We ran r2SCAN with hybrid band edges on amorphous Al0.8Si0.2O0.97N0.42 on 4H-SiC (remark: a learned potential made the glass; this method failed a lab check: barrier for electrons) and found that its CBO (insulator relative to the semiconductor) is 1.249 eV. When digallium pentatelluride (121) deposited on lead zirconate (001) is calculated with r2SCAN+rVV10, the separation work is 0.71 J/m², the minimum interfacial distance is 1.87 Å and the interface dipole Δ is 0.99 eV. When the InGa3N4 (010) [wurtzite (11-20)]/strontium cyanamide (01-12) heterojunction is calculated with r2SCAN+rVV10 with HSE06 band edges, the ΔE_v (film relative to the substrate) is 0.66 eV and the ΔE_c (film relative to the substrate) is -1.56 eV. When the strontium orthovanadate (01-12)/potassium chloride (110) heterojunction is calculated with r2SCAN+rVV10 with HSE06 band edges, the ΔE_v (film relative to the substrate) is -0.17 eV and the ΔE_c (film relative to the substrate) is -1.53 eV. We ran r2SCAN+rVV10 with HSE06 band edges on a Zr3Al3C5 (0001)/yttrium orthosilicate (20-1) stack (remark: this method failed a lab check: a barrier's change between two metals on one substrate) and found that its electron barrier height is 1.64 eV and its hole barrier height is 4.92 eV. When the InxGa1−xP (x = 0.875)/cadmium sulfide heterojunction on a (110) In0.875Ga0.125P substrate is calculated with HSE06 + spin-orbit coupling (remark: this method failed a lab check: barrier for electrons), the ΔE_c (second layer relative to the first layer) is -0.242 eV. We ran r2SCAN+rVV10 on tantalum disilicide (10-10) deposited on Ce2N2Se (01-11) (remark: this method failed a lab check: work of separation) and found that its separation work is 2.14 J/m². We ran r2SCAN with HSE06 band edges on the In3Ir–a-Al2O3 interface (remark: a learned potential made the glass; doubtful) and found that its hole barrier height is 4.453 eV. When the crystalline Mo3VC4–a-Al2O3 interface, interfacial oxygen 2 nm⁻² is calculated with r2SCAN with HSE06 band edges (remark: a learned potential made the glass; doubtful), the hole barrier height is 3.947 eV. When the gallium nitride/In0.3125Al0.4375Ga0.25N heterojunction on a (0001) ZnO substrate is calculated with HSE06 + spin-orbit coupling, the calculated band gap of the first layer is 3.036 eV and the calculated band gap of the second layer is 2.770 eV. We ran r2SCAN with hybrid band edges on a-La0.6Be0.4O1.3 on top of gallium nitride (remark: a learned potential made the glass) and found that its VBO (barrier for holes) is 0.847 eV. When a ditungsten boride contact to H-terminated diamond (110) is calculated with r²SCAN, the specific interface energy γ_i is 2.31 J/m². When the trigonal praseodymium(III) oxide (01-11)/cadmium diarsenide (100) heterojunction is calculated with r2SCAN+rVV10 with HSE06 band edges (remark: 4f levels left out), the ΔE_v (film relative to the substrate) is -2.68 eV and the ΔE_c (film relative to the substrate) is 1.61 eV. When nickel carbide (01-12) deposited on magnesium tungstate (010) is calculated with r2SCAN+rVV10, the minimum interfacial distance is 1.90 Å and the interface dipole Δ is 0.84 eV. We ran r2SCAN+rVV10 on titanium (0001)/Ti-terminated pentatitanium trisilicide (10−11) (Mn5Si3 type) and found that its ideal work of separation (W_sep) is 4.07 J/m², its adhesion energy W_ad (capped at twice the metal's surface energy) is 4.07 J/m², its contact angle θ is 46 deg and its separation between the metal and substrate slabs is 1.77 Å. When a-La0.5Y0.5O1.09N0.27 on top of 4H-SiC is calculated with r2SCAN with hybrid band edges (remark: a learned potential made the glass), the VBO (barrier for holes) is 0.588 eV. When the nickel oxide (100)/actinium oxybromide (001) heterojunction is calculated with r2SCAN+rVV10 with HSE06 band edges, the ΔE_v (film relative to the substrate) is 1.99 eV and the ΔE_c (film relative to the substrate) is 1.44 eV. When a Rh2Sn contact to AlGaN2 (000-1) is calculated with r²SCAN, the specific interface energy γ_i is 1.97 J/m². When crystalline ScVN2 on amorphous HfO2 with 7 O/nm² between them is calculated with r²SCAN (remark: a learned potential made the glass; this method failed its lab check), the effective work function (EWF) is 5.321 eV. We ran r2SCAN with hybrid band edges on amorphous Mg0.7Al0.3O1.15 on Ge (remark: a learned potential made the glass; this method failed its lab check) and found that its CBO (insulator relative to the semiconductor) is 2.247 eV and its VBO (barrier for holes) is 3.283 eV. When Sc3Si5 on CdSe(0001) is calculated with r²SCAN, the specific interface energy γ_i is -0.69 J/m². We ran a dielectric-dependent hybrid + spin-orbit coupling on Ca0.5Pb0.5ZrO3/PbHfO3 on Ca0.5Pb0.5ZrO3(001) and found that its ΔE_v (first layer relative to the second layer) is 0.213 eV, its calculated band gap of the first layer is 4.344 eV and its calculated band gap of the second layer is 3.542 eV. When gold (111)/W-terminated tungsten carbide (0001) (tungsten carbide type) is calculated with r2SCAN+rVV10, the ideal work of separation (W_sep) is 4.25 J/m², the adhesion energy W_ad (capped at twice the metal's surface energy) is 2.45 J/m², the contact angle θ is 0 deg and the separation between the metal and substrate slabs is 2.24 Å. When palladium (111)/lithium oxide (111) (antifluorite type) is calculated with r2SCAN+rVV10, the separation between the metal and substrate slabs is 2.31 Å. We ran r2SCAN+rVV10 on I4/mmm ZrAl3(001) on Pnma LaInO3(001) and found that its minimum interfacial distance is 1.76 Å and its interface dipole Δ is 1.39 eV. When a-Al0.6Ta0.4O1.9 on top of 4H-SiC is calculated with dielectric-dependent PBE0 (remark: a learned potential made the glass), the calculated insulator band gap is 6.488 eV. We ran r2SCAN+rVV10 with HSE06 band edges on the nickel tungstate (120)/iron diphosphide (010) heterojunction and found that its ΔE_v (film relative to the substrate) is -1.79 eV and its ΔE_c (film relative to the substrate) is 0.49 eV. When SRO (010) deposited on rhombohedral lanthanum aluminate (01-12) is calculated with r2SCAN+rVV10, the minimum interfacial distance is 1.89 Å. We ran r2SCAN+rVV10 on Cu3Al (001) deposited on tellurium dioxide (101) (remark: this method failed a lab check: work of separation) and found that its separation work is 1.26 J/m². We ran r2SCAN with HSE06 band edges on a hafnium monosilicide contact to zinc telluride (110) (remark: this method failed a lab check: a barrier's change between two contacts on one III–V crystal; this method failed a lab check: a barrier's change between two nitrides or other such compounds on Si or Ge) and found that its electron barrier height is 0.89 eV and its hole barrier height is 1.07 eV. When silver (001)/Ta-terminated ditantalum boride (001) (CuAl2 type) is calculated with r2SCAN+rVV10, the ideal work of separation (W_sep) is 3.36 J/m², the adhesion energy W_ad (capped at twice the metal's surface energy) is 2.59 J/m², the contact angle θ is 0 deg and the separation between the metal and substrate slabs is 2.41 Å. We ran r2SCAN+rVV10 with HSE06 band edges on a fcc cobalt (110)/rhombohedral germanium telluride (11-20) stack (remark: this method failed a lab check: a barrier's change between two metals on one substrate) and found that its electron barrier height is 0.39 eV.